DFT results

YMnRuC2 (I-4m2), neutral ruthenium vacancy, cell size N_atoms = 25
functional: DFT (PBEsol)
density of states within about 0.4 eV of the Fermi level: 0.616 states/eV per atom
spin polarisation near the Fermi level: -5.92 %
largest spin moment on one atom: 0.569 μB

MgCuSb (Cmc21), neutral Mg-on-Cu antisite, 24-atom cell, from the pure elements
functional: HSE06 hybrid DFT
remark: doubtful: it includes the strain energy of another functional's geometry
formation energy: 0.79 eV

2H-WS2, sheet, 1 monolayer
functional: r²SCAN+D3(BJ)
mean electron effective mass: 0.30 m_e

BaSn3 (0001) surface (P63/mmc), 5.4 Å thick film
functional: r2SCAN meta-GGA
remark: doubtful
density of states within about 0.2 eV of the Fermi level: 0.655 states/eV per atom

YNiZn3 (P21/m)
functional: r²SCAN+rVV10
formation energy: -0.32 eV/atom

Ti3CN2 (P4/nmm), neutral Ti vacancy (next to 6 N), 48-atom cell, from the pure elements
functional: DFT (PBEsol)
formation energy: 4.04 eV

ScCoP (P31m), neutral cobalt-on-scandium antisite, supercell size: 27 atoms, reference: pure elements
functional: rMS-RPBEl
remark: doubtful: it includes the strain energy of another functional's geometry
formation energy: 2.76 eV

Rb5AuO2Po (P4/mmm), neutral polonium vacancy, supercell size: 36 atoms, reference: pure elements
functional: vdW-DF-cx
remark: doubtful: it includes the strain energy of another functional's geometry
formation energy: 4.55 eV